Q: What does optB88-vdW//r²SCAN+rVV10 give for the reaction O-H* + Ru(EtCp)(NC4H4) → O-Ru(NC4H4)* + EtCpH (Ru(EtCp)(NC4H4) = (ethylcyclopentadienyl)(pyrrolyl)ruthenium) on Cu2O(100) with 5.6 bridging OH per nm² (a model of copper's native oxide) (1.43 nm² cell) (remark: not checked against measurements)?
A: The adsorbed-product state energy with respect to the isolated reactants is 0.27 eV, the reaction energy from the separated reactants to the separated products is 1.03 eV and the desorption energy of the gaseous by-product is 0.76 eV.

Task: estimate the HSE06 on r²SCAN geometries result for a Ga atom (neighbours O at 1.82, 1.84 and 1.91 Å; H at 1.62 Å; nearest metal Zn at 3.03 Å; 1.62 Å from the defect) at an O vacancy holding one H (charge 0; as H on metal; the missing O was bonded to 3 Ga; nearest metals Ga at 1.7 Å, Ga at 2.2 Å, Ga at 2.3 Å, Zn at 3.2 Å and Ga at 3.5 Å) in amorphous gallium zinc oxide with an atomic Ga:Zn ratio of 5:1 (remark: a learned potential made the glass; this form is never the stable one in HSE06).
Answer: integrated s spin density within the atom's PAW sphere 0.041 electrons, p-orbital spin population in the atom's PAW sphere 0.045 electrons and d-projected spin population within the atomic PAW sphere 0.005 electrons

Q: What does transition-state theory on r²SCAN+rVV10 give for the reaction Si-N + H2S → Si-SH + H-N of one molecule with one Si-N bond in Si₃N₄ in the amorphous state (at one 1.81 Å bond picked as typical, with the attacked Si bonded to 4 N, and the leaving N to 3 Si at angles of 114° and 125° to the bond) (remark: not checked against measurements; a learned potential made the glass; other bonds change too; may be several orders of magnitude too high; the highest of 2 saddles; includes the molecule's move from another atom, where it may react more easily; a higher saddle may lie on the way; no tunnelling or back reaction)?
A: The log10 of the rate constant in s⁻¹ from the pre-reaction complex at 25 °C is -5.2.

Q: What does PBEsol (partly with r²SCAN force constants) + T-matrix and Boltzmann transport give for C on Ga's site in β-Ga2O3 (C2/m) (tetrahedral Ga site, charge +1, C relaxed off the site, no free-carrier scattering, 1e20 defects/cm³, averaged over directions) (remark: the same calculation in r2SCAN missed its lab check on dopants that give free carriers; the defect's scattering is probably a little low)?
A: The phonon thermal conductivity at 300 K with defect-induced force-constant changes but no mass difference is 13.7 W/mK.

Task: estimate the r2SCAN result for fluorine in an interstitial position (Fᵢ) in Ta (Im-3m).
Answer: ΔV_rel, 216-site supercell 10.3 Å3, distance from the point-defect atom to the closest tantalum atom 2.07 Å and QTAIM charge of the F defect atom -0.88 e

Task: estimate the scalar-relativistic Hartree-Fock result for an isolated system of one neutral beryllium atom and one neutral lead atom (lowest electronic state found, relative to the separate atoms) (remark: not checked against measurements).
Answer: energy relative to the separated atoms at R = 0.15 Å 9428.0 eV, energy relative to the separated atoms at R = 0.2 Å 5251.8 eV, energy relative to the separated atoms at R = 0.25 Å 3265.1 eV, energy relative to the separated atoms at R = 0.3 Å 2165.5 eV, energy relative to the separated atoms at R = 0.35 Å 1484.5 eV and energy relative to the separated atoms at R = 0.4 Å 1046.7 eV

Task: estimate the dielectric-dependent range-separated hybrid r²SCAN result for a vacancy of Se beside a vacancy of Se in the same plane in free-standing monolayer 1T-HfSe2 (remark: a further charge may be stable).
Answer: stable charge state at midgap Fermi level 2 e, highest thermodynamically stable charge state 2 e and smallest stable q (signed) 0.00 e

Q: What does LAK on r²SCAN geometries give for a Zn atom (neighbours O at 1.91, 1.91 and 2.10 Å; nearest metal Zn at 2.77 Å; 2.08 Å from the defect) with the most spin in its sphere at an O vacancy (charge +1; the missing O was bonded to 4 Zn; nearest metals Zn at 1.8 Å, Zn at 2.0 Å, Zn at 2.1 Å, Ga at 2.9 Å and Zn at 3.0 Å) in amorphous gallium zinc oxide with an atomic Ga:Zn ratio of 1:2 (remark: not checked against measurements; a learned potential made the glass; the isotropic part lacks core polarization; this form is never the stable one in HSE06)?
A: The isotropic part of the ⁶⁷Zn hyperfine interaction is 183 MHz, the smallest-magnitude ⁶⁷Zn A-tensor principal component is 172 MHz, the ⁶⁷Zn hyperfine tensor eigenvalue of second-largest magnitude is 175 MHz and the largest-magnitude principal value of the ⁶⁷Zn hyperfine tensor is 201 MHz.

Q: What does LAK on r²SCAN geometries give for InAs:Sn (F-43m, N_Sn = 6.6×10²⁰ cm⁻³, 3.7% of In sites) (periodic array of neutral dopants, at the undoped r2SCAN+rVV10 lattice, no spin-orbit coupling) (remark: the same calculation in HSE06 missed its lab check; the band is ill-defined at some k-points; the sampled k-points may miss some valleys)?
A: The electron optical mass is 0.255 mₑ and the bare free-carrier plasmon energy is 1.89 eV.

Q: What does r²SCAN with semicore states give for an O atom (bonded to 3 In and 1 Zn at 1.91 to 2.25 Å) in amorphous In-Ga-Zn oxide (In:Ga:Zn = 4:2:3) (defect-free, quenched sample 1) (remark: such values missed their lab check; a learned potential made the glass)?
A: The ¹⁷O quadrupole coupling C_Q (eQV_zz/h) is -2.51 MHz.

Task: estimate the r²SCAN-D4/SMD//B3LYP-D4 with no outer waters result for the aqueous conversion of [Sn(C3H4N2)(H2O)3]²⁺ (distorted seesaw, singlet, ligand bound by 1 ring N, protonated at ring N) to [Sn(C3H4N2)(H2O)4]²⁺ (square pyramidal, singlet, ligand bound by 1 ring N, protonated at ring N) (balanced by liquid water; ligand, in any protonation state: imidazole) (remark: not checked against measurements).
Answer: standard free energy change ΔG° at 25 °C 9.4 kJ mol⁻¹

Q: What does transition-state theory on ωB97M-V//r²SCAN+rVV10 give for tetrakis(ethylmethylamido)hafnium adsorbed on a full inhibitor layer of acetylacetone (enol) (bound by Hacac + OH* → C5H7O2* + H2O; 3.3 per nm²), less one molecule per cell, on amorphous HfO2 with 6.7 OH per nm² (1.19 nm² cell) (remark: not checked against measurements; crowded by its periodic images; one patch of a glass that a learned potential made; with estimated vibrations)?
A: The Ea(molecular desorption, 250 °C) in the Arrhenius rate law is 1.02 eV, the log10 of the molecular desorption rate constant in s⁻¹ at 150 °C is 8.3, the log10 of the molecular desorption rate constant in s⁻¹ at 250 °C is 10.7 and the log10 of the molecular desorption rate constant in s⁻¹ at 350 °C is 12.2.

Task: estimate the r2SCAN result for Bᵢ diffusion in Au (path: the lowest for long-range travel) (remark: the same calculation in PBEsol missed its lab check).
Answer: volume of migration, defined as +∂Em/∂p 3.2 Å3, lowest slope of migration energy vs. tensile biaxial strain in the (111) plane among hop orientations -142 meV/%, highest slope of migration energy vs. tensile biaxial strain in the (111) plane among hop orientations 26 meV/% and slope of the hopping barrier versus tensile strain for uniaxial loading along [100] -2 meV/%

Q: What does r²SCAN+rVV10//rev-vdW-DF2 give for the ring-opening step cyclo[CCCHCHCH]* → CHCHCHCC* on the Al-terminated RuAl(100) surface (remark: not checked against measurements)?
A: The reaction energy at infinite separation of the adsorbed species is 1.55 eV.

Q: What does rev-vdW-DF2 give for an ordered monolayer of the amine C8H19N (R-NH2 → RNH2*, R = octyl) on adsorbate-free α-Al₂O₃(0001) (3.41 molecules per nm², 2 per cell) (remark: this kind of calculation missed its lab check)?
A: The coating thickness t (highest atom of the surface before coating to highest atom of the monolayer, H ignored) is 8.1 Å.

Task: estimate the HSE06 at r²SCAN's lattice result for a fluorine–antimony defect pair (Fᵢ–Sb_Si) in Si (charge 0, C3v symmetry, local vibrational mode: the only one, mainly a stretch of Si-F).
Answer: harmonic wavenumber for a supercell of 64 lattice sites with single-k-point sampling 538 cm^-1